Computed values

We ran r2SCAN on r2SCAN+rVV10 geometries on a free-standing (112) slab of tetragonal (P42/nmc) HfO2 with 4 cation layers (hkl relative to a 3.6 Å × 3.6 Å × 5.2 Å cell, unpassivated) (remark: not checked against measurements; the film left that phase as it relaxed, and what it became depends on the search) and found that its slab energy in excess of the bulk crystal divided by the total area of both surfaces is 1.508 J/m^2, its E − E(bulk monoclinic P21/c) is 1003.2 meV per cation and its size of the vacuum-level shift from one face to the other is 0.00 eV.

When a free-standing (100) film of 8 cation layers cut from tetragonal (P42/nmc) Hf0.5Zr0.5O2 (indexed on a 3.6 × 3.6 × 5.2 Å cell, Hf and Zr in alternate planes, bare) is calculated with r2SCAN+rVV10 (remark: not checked against measurements; the film left that phase as it relaxed, and what it became depends on the search), the slab energy in excess of the bulk crystal divided by the total area of both surfaces is 1.605 J/m^2, the E − E(bulk monoclinic P21/c) is 559.0 meV per cation and the size of the vacuum-level shift from one face to the other is 0.00 eV.

We ran PBEsol on r2SCAN+rVV10 geometries on a free-standing (101) slab of polar orthorhombic (Pca21) ZrO2 with 8 cation layers (polar axis c, with 1 × (O²⁻ added on the positive face and O²⁻ taken off on the negative face) per 37 Å² cell) (remark: not checked against measurements; includes the effect of the field from its faces' net charge) and found that its slab energy in excess of the bulk crystal divided by the total area of both surfaces is 1.662 J/m^2, its E − E(bulk monoclinic P21/c) is 533.2 meV per cation and its energy change relative to the bare film per pair of surface charges added (negative = favorable) is -0.562 eV.

We ran LDA on r2SCAN+rVV10 geometries on a free-standing (0001) film of 4 cation layers cut from wurtzite (P63mc) GaN (bare, faces named by its polarization as cut) (remark: not checked against measurements; the film left that phase as it relaxed, and what it became depends on the search) and found that its slab energy in excess of the bulk crystal divided by the total area of both surfaces is 2.366 J/m^2, its energy relative to bulk wurtzite (P63mc) is 648.5 meV per cation and its electron potential energy in vacuum outside the positive polar surface minus that outside the negative one is 0.01 eV.

We ran one-shot HSE06 on r2SCAN+rVV10 orbitals and geometries on a free-standing (0001) film of 4 cation layers cut from hexagonal (P-3m1) La2O3 (indexed using lattice parameters 3.9, 3.9 and 6.1 Å, 2×2 simulation cell, 3 H2O per 53 Å² added to each of the two surfaces) (remark: not checked against measurements; the film left that phase as it relaxed, and what it became depends on the search; the phase may yet survive in DFT) and found that its slab energy in excess of the bulk crystal and free H2O at 0 K, divided by the total area of both surfaces is -0.434 J/m^2 and its energy relative to the bulk hexagonal (P-3m1) phase and free H2O at 0 K is -181.1 meV per cation.

We ran r2SCAN on r2SCAN+rVV10 geometries on a free-standing (100)-cut slab of Pbca TiO2 (brookite) containing 2 layers of metal atoms (hkl relative to a 9.2 Å × 5.4 Å × 5.1 Å cell, unpassivated) (remark: not checked against measurements; the film left that phase as it relaxed, and what it became depends on the search) and found that its slab energy in excess of the bulk crystal divided by the total area of both surfaces is 0.805 J/m^2 and its size of the vacuum-level shift from one face to the other is 0.00 eV.